Q: What does RPBE on r2SCAN+rVV10 geometries give for a ferroelectric Pca2_1 ZrO2(111) film sandwiched between Ru(0001) electrodes under short-circuit conditions (6 cation planes thick, hcp Ru strained to fit the film, abrupt single-domain model, polarization counted from cubic fluorite, with 1/2 O removed and 1/2 N added for each outermost cation at its top interface) (remark: not checked against measurements; such voltages were far off in lab checks, mostly with the wrong sign)?
A: The built-in voltage (top electron barrier minus bottom, at zero displacement field) is -0.19 V.

Task: estimate the LDA on r2SCAN+rVV10 geometries result for a ferroelectric o-phase (Pca21) Hf0.5Zr0.5O2 (001) layer between two grounded O-terminated RuO2 (100) contacts (8 cation planes thick, ordered alloy, rutile RuO2 strained to fit the film, abrupt single-domain model, polarization counted from cubic fluorite, with 1/2 O added and 1/2 H added for each outermost cation at its top interface) (remark: not checked against measurements; sensitive to spin; such voltages were far off in lab checks, mostly with the wrong sign).
Answer: built-in voltage (top electron barrier minus bottom, at zero displacement field) 1.05 V

Task: estimate the LDA on r2SCAN+rVV10 geometries result for ferroelectric orthorhombic (Pca2_1) Hf0.5Zr0.5O2(111) sandwiched between short-circuited Pt(111) electrodes (6 cation planes thick, ordered alloy, fcc Pt strained to fit the film, abrupt single-domain model, polarization counted from cubic fluorite, with Al in place of all the outermost cations and 1/2 O removed for each outermost cation at its top interface) (remark: not checked against measurements; an electrode reconstructed; such voltages were far off in lab checks, mostly with the wrong sign).
Answer: built-in voltage (top electron barrier minus bottom, at zero displacement field) 0.22 V

Q: What does r2SCAN+rVV10 give for a ferroelectric o-phase (Pca21) Hf0.5Zr0.5O2 (001) layer between two grounded Ti-terminated TiN (111) contacts (8 cation planes thick, ordered alloy, rock-salt TiN strained to fit the film, single domain, polarization counted from cubic fluorite, with Si in place of all the outermost cations at its top interface) (remark: not checked against measurements; an interface reacted; such voltages were far off in lab checks, mostly with the wrong sign)?
A: The built-in voltage (top electron barrier minus bottom, at zero displacement field) is 0.46 V.

Task: estimate the r2SCAN+rVV10 result for a shorted capacitor of tetragonal (P4mm) PbZr0.5Ti0.5O3 (001) between Ir-ended IrAl(001) electrodes (16 cation planes thick, ending in (Zr,Ti)O2 below and PbO above, ordered alloy, CsCl-type IrAl strained to fit the film, abrupt single-domain model) (remark: not checked against measurements; the electrode is strained by up to 5.7%; sensitive to the k-mesh; carriers spilled into the film in r2SCAN+rVV10, so barriers and fields reflect a pinned band edge, not the interface; such voltages were far off in lab checks, mostly with the wrong sign).
Answer: built-in voltage (top electron barrier minus bottom, at zero displacement field) 0.78 V